Computed values

Within r²SCAN, δ-Pd2Al3 (P-3m1) is found to have an elastic constant (C11) of 232 GPa, an elastic constant (C12) of 94.6 GPa, an elastic constant (C13) of 83.7 GPa, an elastic constant (C33) of 287 GPa, an elastic constant (C44) of 71.4 GPa and an elastic constant (C14) of -7.2 GPa.
trigonal NaLa(SO₄)₂·H₂O (P3₁21, trigonal) was studied in r²SCAN, where its electrons per atom (filled shells, La 5d) equals 1.1, its band centre from the valence band top (filled shells, La 5d) equals -3.64 eV, its electrons per atom (filled shells, La 4f) equals 0.2, its band centre from the valence band top (filled shells, La 4f) equals -2.22 eV, its electrons per atom (filled shells, H 1s) equals 0.3 and its band centre from the valence band top (filled shells, H 1s) equals -6.41 eV.